Calculated properties

monoclinic ordered GeS0.5Se0.5 [#6] | LDA | formation energy -0.28 eV/atom
rhombohedral AlFeO3 [#155], at 4 GPa | PBEsol (remark: without LO-TO splitting) | highest optical phonon frequency at Γ 686 cm^-1
trigonal ordered ZnSe0.5Te0.5 [#156] | MACE-MPA-0 (machine-learned potential) | lowest zone-center optical phonon frequency (negative if imaginary) 45.88 cm^-1
orthorhombic TaTiSi4 [#22], +2% biaxial strain in the (010) plane, other dimensions held | PBEsol | theoretical VBM–CBM gap 0.00 eV
monoclinic PtNbS2Se2 [#12] | rVV10 | average volume per atom 22.1 Å3/atom
hexagonal NbVC2 [#187] | PBEsol | density of states N(E) averaged over approximately E_F ± 0.2 eV 0.273 states/eV per atom
Zn2PI, free-standing 2D crystal, on the lattice of Zn2PBr | PBEsol | average distance from each atom to its closest neighbor 2.379 angstrom | thickness between the outermost atoms 3.800 angstrom | I-site bond length averaged over the 3 nearest neighbours 2.736 angstrom
rhombohedral In2Li3 [#166] | r2SCAN (remark: doubtful) | average distance from each atom to its closest neighbor 2.832 angstrom
FeCuB8 [C2/m] | PBEsol | formation energy 0.19 eV/atom
CdGeSe2, free-standing 2D crystal | PET-OMat-S (machine-learned potential) | formation energy -0.21 eV/atom
monoclinic PdPt3Si4 [#6], -1.6% biaxial strain in the (001) plane | PBE | density of states N(E) averaged over approximately E_F ± 0.2 eV 0.250 states/eV per atom | energy relative to the unstrained structure 6.228 meV atom⁻¹ | average in-plane stress (tensile positive) -4.153 GPa
rhombohedral ZrFe2PbO6 [#146], +2% uniaxial strain along [0001] | PBE (remark: doubtful: the k-points may have missed a band edge, or a crossing of bands) | average electron effective mass 7.94 m₀